{"compound": "tetragonal GeMg2Ru2", "space_group": "P4/mbm", "method": "r²SCAN", "CIELAB lightness L*": 78, "CIELAB red-green coordinate a*": 1, "CIELAB b*": 14, "C*ab": 14}
{"compound": "orthorhombic Ba2IrRhSn4", "space_group": "Amm2", "method": "r²SCAN", "CIELAB lightness L*": 68, "CIELAB red-green coordinate a*": 2, "CIELAB b*": -2, "C*ab": 3}
{"compound": "tetragonal AgCu3Y2", "space_group": "P4mm", "method": "r²SCAN", "CIELAB lightness L*": 75, "CIELAB red-green coordinate a*": -1, "CIELAB b*": 1, "C*ab": 1}
{"compound": "hexagonal AsC2Hf3", "space_group": "P63/mmc", "method": "r²SCAN", "CIELAB lightness L*": 79, "CIELAB red-green coordinate a*": -5, "CIELAB b*": 11, "C*ab": 12}
{"compound": "Sc3CoAl3Si2", "space_group": "P-62m", "method": "r²SCAN", "CIELAB lightness L*": 76, "CIELAB red-green coordinate a*": 2, "CIELAB b*": -3, "C*ab": 3}
{"compound": "HfSbAs", "space_group": "P4/nmm", "method": "r²SCAN", "CIELAB lightness L*": 79, "CIELAB red-green coordinate a*": 0.00, "CIELAB b*": 6, "C*ab": 6}
{"compound": "rock-salt VC", "space_group": "Fm-3m", "method": "r²SCAN", "CIELAB lightness L*": 81, "CIELAB red-green coordinate a*": -9, "CIELAB b*": 3, "C*ab": 10}
{"compound": "hexagonal B2In2Rh6Sn3", "space_group": "P-62m", "method": "r²SCAN", "CIELAB lightness L*": 75, "CIELAB red-green coordinate a*": 0.00, "CIELAB b*": 5, "C*ab": 5}
{"compound": "tetragonal AgMn4Ti5", "space_group": "P4/mmm", "method": "r²SCAN", "CIELAB lightness L*": 78, "CIELAB red-green coordinate a*": -1, "CIELAB b*": 2, "C*ab": 3}
{"compound": "hexagonal AlLaSr", "space_group": "P63/mmc", "method": "r²SCAN", "CIELAB lightness L*": 79, "CIELAB red-green coordinate a*": 1, "CIELAB b*": 4, "C*ab": 5}
{"compound": "RhZnGa", "space_group": "Pmmm", "method": "r²SCAN", "CIELAB lightness L*": 76, "CIELAB red-green coordinate a*": 4, "CIELAB b*": 22, "C*ab": 22}
{"compound": "TaPd4Au4", "space_group": "I4/mmm", "method": "r²SCAN", "CIELAB lightness L*": 83, "CIELAB red-green coordinate a*": 1, "CIELAB b*": 3, "C*ab": 3}
{"compound": "tetragonal NaTl2", "space_group": "I4/mmm", "method": "r²SCAN", "CIELAB lightness L*": 86, "CIELAB red-green coordinate a*": 1, "CIELAB b*": -6, "C*ab": 6}
{"compound": "tetragonal AgIn8Mg5", "space_group": "I-4", "method": "r²SCAN", "CIELAB lightness L*": 93, "CIELAB red-green coordinate a*": 0.00, "CIELAB b*": -1, "C*ab": 1}
{"compound": "monoclinic FIrO2", "space_group": "Cc", "method": "r²SCAN", "CIELAB lightness L*": 66, "CIELAB red-green coordinate a*": -4, "CIELAB b*": 12, "C*ab": 12}
{"compound": "BaRhIrSi2", "space_group": "I-4m2", "method": "r²SCAN", "CIELAB lightness L*": 71, "CIELAB red-green coordinate a*": 7, "CIELAB b*": 3, "C*ab": 8}
{"compound": "tetragonal Cu2IrZr", "space_group": "I4/mmm", "method": "r²SCAN", "CIELAB lightness L*": 78, "CIELAB red-green coordinate a*": -2, "CIELAB b*": -3, "C*ab": 4}
{"compound": "orthorhombic As3Au", "space_group": "Pmm2", "method": "r²SCAN", "CIELAB lightness L*": 85, "CIELAB red-green coordinate a*": -2, "CIELAB b*": -3, "C*ab": 4}
{"compound": "monoclinic Ge2Li4N6Yb3", "space_group": "C2/m", "method": "r²SCAN", "CIELAB lightness L*": 45, "CIELAB red-green coordinate a*": 2, "CIELAB b*": -4, "C*ab": 5}
{"compound": "tetragonal AuMnZn2", "space_group": "I4/mmm", "method": "r²SCAN", "CIELAB lightness L*": 77, "CIELAB red-green coordinate a*": 3, "CIELAB b*": 8, "C*ab": 8}
{"compound": "hexagonal Ga3RhSc2", "space_group": "P63/mmc", "method": "r²SCAN", "CIELAB lightness L*": 77, "CIELAB red-green coordinate a*": 0.00, "CIELAB b*": 8, "C*ab": 8}
{"compound": "rhombohedral Pt8SnSr3", "space_group": "R3m", "method": "r²SCAN", "CIELAB lightness L*": 80, "CIELAB red-green coordinate a*": -1, "CIELAB b*": 3, "C*ab": 3}
{"compound": "hexagonal Fe12P7Zr2", "space_group": "P-6", "method": "r²SCAN", "CIELAB lightness L*": 77, "CIELAB red-green coordinate a*": 1, "CIELAB b*": 2, "C*ab": 2}
{"compound": "ScHf2ZrP4", "space_group": "P2/m", "method": "r²SCAN", "CIELAB lightness L*": 66, "CIELAB red-green coordinate a*": 1, "CIELAB b*": -2, "C*ab": 2}